AuAg2CuIn12 (Pmm2), (100) biaxial strain, ε = -1.6% | r²SCAN | lattice constant a 4.758 angstrom | unit cell dimension b 5.878 angstrom | lattice parameter c 13.78 angstrom | crystallographic density Dx 7.991 g/cm^3 | mean nearest-neighbor separation 2.786 angstrom | min. Au–1NN distance 2.776 angstrom
CrMnP2S6 (C2), (001) biaxial strain, ε = +1.5% | rev-vdW-DF2 | lattice constant a 5.984 angstrom | unit cell dimension b 10.37 angstrom | lattice parameter c 6.517 angstrom | crystallographic density Dx 3.112 g/cm^3 | mean nearest-neighbor separation 2.164 angstrom | min. P–1NN distance 2.081 angstrom
calcite-type magnesium carbonate, uniaxial [11-20] strain of +2.4% | PBE | lattice constant a 4.692 angstrom | lattice parameter c 15.08 angstrom | crystallographic density Dx 2.879 g/cm^3 | mean nearest-neighbor separation 1.463 angstrom | min. Mg–1NN distance 2.118 angstrom | largest Mg–ligand distance in the first coordination shell 2.164 angstrom [observed: unstrained MgCO3 (magnesite, R-3c): a = 4.633, c = 15.016 Å, density 3 g/cm³ (specific gravity)]
CdSnO2 (P4mm) | rev-vdW-DF2 | lattice constant a 4.052 angstrom | lattice parameter c 16.63 angstrom | crystallographic density Dx 6.401 g/cm^3 | mean nearest-neighbor separation 2.236 angstrom
ordered Ta0.25Nb0.75Se2 (P2/m), (100) biaxial strain, ε = +1% | r²SCAN | lattice constant a 5.831 angstrom | unit cell dimension b 3.526 angstrom | lattice parameter c 13.26 angstrom | crystallographic density Dx 6.649 g/cm^3 | mean nearest-neighbor separation 2.565 angstrom | min. Nb–1NN distance 2.564 angstrom
TaNb2MoCo8 (R3m), (0001) biaxial strain, ε = -1% | PBEsol | lattice constant a 4.629 angstrom | lattice parameter c 23.08 angstrom | crystallographic density Dx 10.86 g/cm^3 | mean nearest-neighbor separation 2.422 angstrom | min. Nb–1NN distance 2.638 angstrom | largest Nb–ligand distance in the first coordination shell 2.950 angstrom
PdTe2 (P-3m1), at 6 GPa | PBE | lattice constant a 4.014 angstrom | lattice parameter c 4.960 angstrom | crystallographic density Dx 8.675 g/cm^3 | mean nearest-neighbor separation 2.691 angstrom | min. Pd–1NN distance 2.691 angstrom | largest Pd–ligand distance in the first coordination shell 2.691 angstrom [observed: PdTe2 (Cd(OH)2 (C6) type, P-3m1) at ambient pressure: density 8.3 g/cm³ (single crystal, X-ray density); PdTe2 (CdI2 type, P-3m1) at ambient pressure: a = 4.04 Å]
Li8HfO6 (R-3), (0001) biaxial strain, ε = +0.8% | PBEsol | lattice constant a 5.486 angstrom | lattice parameter c 15.28 angstrom | crystallographic density Dx 4.128 g/cm^3 | mean nearest-neighbor separation 1.935 angstrom | min. O–1NN distance 1.888 angstrom | largest O–ligand distance in the first coordination shell 2.406 angstrom
ZrGeSi4N8 (Pm), uniaxial [001] strain of +3% | PBE | lattice constant a 7.912 angstrom | unit cell dimension b 3.025 angstrom | lattice parameter c 8.197 angstrom | crystallographic density Dx 3.785 g/cm^3 | mean nearest-neighbor separation 1.780 angstrom | min. Ge–1NN distance 1.883 angstrom
PbSiGe2 (P3m1), (0001) biaxial strain, ε = +1.6% | PBE | lattice constant a 4.287 angstrom | lattice parameter c 21.04 angstrom | crystallographic density Dx 5.661 g/cm^3 | mean nearest-neighbor separation 2.562 angstrom | min. Ge–1NN distance 2.418 angstrom | largest Ge–ligand distance in the first coordination shell 2.794 angstrom
NbMo2TaS8 (P-6m2), at 2 gigapascals | r2SCAN+D3(BJ) | lattice constant a 3.230 angstrom | lattice parameter c 23.86 angstrom | crystallographic density Dx 5.563 g/cm^3 | mean nearest-neighbor separation 2.426 angstrom | min. S–1NN distance 2.410 angstrom | largest S–ligand distance in the first coordination shell 2.443 angstrom
Zr3Cr2Ga6 (Pmmn) | PBE | lattice constant a 5.363 angstrom | unit cell dimension b 8.786 angstrom | lattice parameter c 7.775 angstrom